Relaxed structures from a DFT study of Al(CH3CH(CH2)CH3)3 adsorbed on Al-terminated γ-TiAl(110)

They can include metastable forms and reference structures, such as a clean host or a free molecule. Learned potentials proposed many of the starting structures, and made any amorphous part.

A slab (Al65C12H27Ti48), relaxed in rev-vdW-DF2 with the first 64 atoms held:
152
Lattice="13.8647 0 0 -4.3372 13.1689 0 0 0 27.5" pbc="T T F"
Al 5.795 0.823 6
Al 12.727 0.823 6
Al 3.519 2.469 6
Al 10.452 2.469 6
Al 1.244 4.115 6
Al 8.177 4.115 6
Al -1.031 5.761 6
Al 5.901 5.761 6
Al 3.626 7.407 6
Al 10.559 7.407 6
Al 1.351 9.054 6
Al 8.283 9.054 6
Al -0.924 10.7 6
Al 6.008 10.7 6
Al -3.2 12.346 6
Al 3.733 12.346 6
Ti 3.466 0 7.404
Ti 10.399 0 7.404
Ti 1.191 1.646 7.404
Ti 8.123 1.646 7.404
Ti -1.084 3.292 7.404
Ti 5.848 3.292 7.404
Ti 3.573 4.938 7.404
Ti 10.505 4.938 7.404
Ti 1.298 6.584 7.404
Ti 8.23 6.584 7.404
Ti -0.978 8.23 7.404
Ti 5.955 8.23 7.404
Ti -3.253 9.877 7.404
Ti 3.679 9.877 7.404
Ti 1.404 11.523 7.404
Ti 8.337 11.523 7.404
Al 5.795 0.823 8.808
Al 12.727 0.823 8.808
Al 3.519 2.469 8.808
Al 10.452 2.469 8.808
Al 1.244 4.115 8.808
Al 8.177 4.115 8.808
Al -1.031 5.761 8.808
Al 5.901 5.761 8.808
Al 3.626 7.407 8.808
Al 10.559 7.407 8.808
Al 1.351 9.054 8.808
Al 8.283 9.054 8.808
Al -0.924 10.7 8.808
Al 6.008 10.7 8.808
Al -3.2 12.346 8.808
Al 3.733 12.346 8.808
Ti 3.466 0 10.212
Ti 10.399 0 10.212
Ti 1.191 1.646 10.212
Ti 8.123 1.646 10.212
Ti -1.084 3.292 10.212
Ti 5.848 3.292 10.212
Ti 3.573 4.938 10.212
Ti 10.505 4.938 10.212
Ti 1.298 6.584 10.212
Ti 8.23 6.584 10.212
Ti -0.978 8.23 10.212
Ti 5.955 8.23 10.212
Ti -3.253 9.877 10.212
Ti 3.679 9.877 10.212
Ti 1.404 11.523 10.212
Ti 8.337 11.523 10.212
Al 5.797 0.821 11.631
Al 12.725 0.835 11.635
Al 3.523 2.467 11.628
Al 10.465 2.478 11.632
Al 1.239 4.113 11.622
Al 8.183 4.118 11.629
Al -1.033 5.751 11.64
Al 5.902 5.763 11.629
Al 3.625 7.408 11.63
Al 10.556 7.406 11.623
Al 1.348 9.051 11.632
Al 8.281 9.055 11.63
Al -0.923 10.696 11.632
Al 6.006 10.698 11.63
Al -3.2 12.345 11.629
Al 3.732 12.345 11.632
Ti 1.191 1.64 13.025
Ti 8.133 1.651 13.046
Ti 5.854 3.293 13.042
Ti 3.575 4.937 13.045
Ti 1.292 6.578 13.042
Ti 8.23 6.582 13.043
Ti -3.253 9.877 13.041
Ti 8.336 11.528 13.048
Ti -0.867 13.163 13.049
Ti 6.058 13.165 13.04
Ti -1.082 3.324 13.136
Ti 10.521 4.949 13.075
Ti -0.988 8.211 13.051
Ti 5.95 8.231 13.051
Ti 3.673 9.874 13.056
Ti 1.405 11.517 13.056
Al 1.272 4.112 14.329
Al 10.544 7.421 14.344
Al 5.803 0.825 14.367
Al 12.733 0.821 14.362
Al 3.525 2.464 14.353
Al 10.456 2.461 14.37
Al 8.173 4.119 14.351
Al 5.901 5.761 14.362
Al 3.617 7.402 14.367
Al 1.336 9.036 14.371
Al 8.281 9.056 14.362
Al -0.927 10.686 14.366
Al 6.007 10.704 14.369
Al -3.198 12.347 14.363
Al 3.737 12.352 14.371
Al -1.022 5.795 14.549
H 9.807 1.841 16.329
H -0.443 6.798 16.251
Al 12.534 3.814 16.396
H 1.087 2.895 16.467
C -0.687 5.862 16.811
H 10.047 4.324 16.876
H 0.33 5.514 17.076
H 0.015 1.72 17.15
C 0.24 2.807 17.18
H 10.461 6.47 17.173
H -2.499 8.011 17.161
C 10.737 3.569 17.299
C 10.005 2.219 17.367
H 8.001 3.088 17.451
H 11.78 0.951 17.553
C 11.154 7.101 17.75
H 10.261 0.164 18.044
H 8.078 1.398 18.014
C 8.618 2.359 18.001
H 2.873 2.801 18.045
C 10.813 1.118 18.051
C -1.411 6.368 18.081
H 10.908 3.894 18.346
H -0.203 8.171 18.29
C 0.782 3.165 18.578
H 0.946 4.26 18.627
H -1.657 5.506 18.725
H 10.632 7.417 18.667
H 2.045 1.4 18.766
C 2.144 2.498 18.813
C -0.476 7.282 18.884
H 8.71 2.716 19.041
H 11.018 1.385 19.1
H 0.454 6.762 19.16
H 12.702 3.286 19.589
H -0.363 1.705 19.713
C -0.186 2.793 19.703
H 2.559 2.759 19.8
H -0.96 7.63 19.811
H 0.223 3.076 20.685
